First-principles data

Calculations on monoclinic K3LiNa2O6Te (Cc) with r²SCAN yield a gap slope with pressure of 90.2 meV/GPa, a calculated gap slope with log volume of -5.47 eV, a calculated least direct gap slope with log volume of -5.44 eV and a hydrostatic bulk modulus of 60.6 GPa.

Calculations on monoclinic Al2Pd8Zn (C2/m) with r²SCAN yield a states at the Fermi level per eV per atom of its element (Pd 4d) of 0.27, a states at the Fermi level per eV per atom of its element (Zn 3d) of 0.007 and a states at the Fermi level per eV per atom of its element (Al 3p) of 0.29.

With GW (G0W0 from HSE06), we obtain for HfNbO4 (P21/c) a calculated least direct gap of 2.06 eV, a calculated band gap with spin-orbit coupling of 1.84 eV, a quasiparticle weight at valence top of 0.79 and a quasiparticle weight at conduction bottom of 0.80.

Calculations on PaSc2Os3 (P-3m1) with r²SCAN yield a plasma frequency of 5.05 eV, a rms Fermi velocity of 7.89 ×10⁵ m/s, a resistivity times mean free path of 15.5 ×10⁻¹⁶ Ω m², a lowest plasma frequency of 4.88 eV, a highest plasma frequency of 5.37 eV and a resistivity times mean free path along best axis of 13.6 ×10⁻¹⁶ Ω m².